DFT results

We ran HSE06 on K3HoS3 (space group C2/m) (remark: 4f levels left out) and found that its computed minimum direct energy gap is 3.57 eV.